DFT results

Task: estimate the HSE06 result for zinc-blende BePo [F-43m].
Answer: atomic volume 24.9 Å³ per atom